First-principles data

Within r²SCAN, Ru replacing Zn in ZnSe (substitution level 1/16) is found to have a ΔE$_{sub}$ of 3.49 eV.